First-principles data

compound, symmetry, system, functional, remark, result
trigonal AgInSSe, P3m1, -, PBE+D3(BJ), "doubtful: the k-mesh, or the interpolation on it, may be too coarse", density of states within about 0.2 eV of the Fermi level 0.251 states/eV per atom
rhombohedral Mn₂Co₄SnSb, R-3m, -, DFT (PBE), doubtful, density of states within about 0.2 eV of the Fermi level 0.251 states/eV per atom; spin polarisation near the Fermi level 86.30 %
orthorhombic ordered NiGe₀.₅Si₀.₅, Pmm2, +1% uniaxial deformation along [100], WC, -, density of states within about 0.2 eV of the Fermi level 0.311 states/eV per atom; mean Fermi velocity 5.903 10⁵ m/s
trigonal WTi₃CN₃, P3m1, -, DFT (r2SCAN), -, density of states within about 0.2 eV of the Fermi level 0.624 states/eV per atom
monoclinic ordered PdSi₀.₂₅Ge₀.₇₅, Pm, -, DFT (PBEsol), -, density of states within about 0.2 eV of the Fermi level 0.310 states/eV per atom
hexagonal TiNbCo₆, P-6m2, -, optB86b-vdW, -, density of states within about 0.2 eV of the Fermi level 1.135 states/eV per atom; largest spin moment on one atom 0.000 μB
rhombohedral CdCu₄S₅, R3m, -, DFT (LDA), -, density of states within about 0.2 eV of the Fermi level 0.714 states/eV per atom
RuRh, C2, at 4 GPa, AM05, -, density of states within about 0.2 eV of the Fermi level 0.894 states/eV per atom